We ran rev-vdW-DF2 on the reaction TaF5* + H* → TaF4* + HF* on Si-terminated TaSi2(10-12) precovered with 13.8 H per nm² (1.53 nm² cell) (remark: this method missed its lab check on clean surfaces' barriers; the surface itself rearranges; the barrier may be too high, as the path starts above the reactants' lowest state; the layer rearranges into a higher form than its reference, and a lower one may exist; the barrier may be too low, as DFT didn't follow the whole path; DFT didn't follow the whole path) and found that its activation energy E_a (reference: reactants adsorbed separately) is 2.15 eV. We ran a mean-field microkinetic model on rev-vdW-DF2 (worse than guessing on published processes) on thermal ALD of ZrAl3 on the Al-terminated (110) surface of D023-structured ZrAl3, ZrCl4 then Al(C2H5)3 (doses: 10 Pa for 2 s then 100 Pa for 10 s, with 5 s purges) (remark: this model missed its lab check; growth, with solid C favoured; the co-reactant alone keeps depositing its own metal) and found that its net per-cycle Al growth at 300 °C is 5.0 atoms/nm² and its net per-cycle Zr growth at 300 °C is 1.6 atoms/nm².